* underdense amorphous InGaZnO4 of density 5.24 g/cm³, Ga atom (with a share of the trapped electrons; neighbours O at 1.90, 1.91 and 2.06 Å; nearest metal Zn at 2.42 Å; 3.3 Å from the defect) at interstitial H (charge -1; as a hydroxyl; nearest metals Ga at 2.5 Å, Ga at 2.7 Å, In at 2.7 Å, Ga at 3.3 Å and Zn at 3.3 Å): r²SCAN ΔSCF (remark: not checked against measurements; a learned potential made the glass; metals trap two of the electrons, and in HSE06 such forms are almost never as stable as charge +1; includes a lasting rearrangement of the glass; without the cell's charged background, about 0.2 eV higher per unit of positive charge) ΔBE(Ga 2p) relative to the Ga mean in the defect-free film -0.32 eV
* amorphous Ga2O3, Ga atom (neighbours O at 1.82, 1.83, 1.88 and 1.96 Å; nearest metal Ga at 3.16 Å; 2.49 Å from the defect) at interstitial H (charge +1; as a hydroxyl; nearest metals Ga at 2.5 Å, Ga at 2.7 Å, Ga at 2.8 Å, Ga at 2.8 Å and Ga at 2.8 Å): HSE06 ΔSCF on r²SCAN geometries (remark: not checked against measurements; a learned potential made the glass; without the cell's charged background, about 0.2 eV higher per unit of positive charge) ΔBE(Ga 2p) relative to the Ga mean in the defect-free film 0.54 eV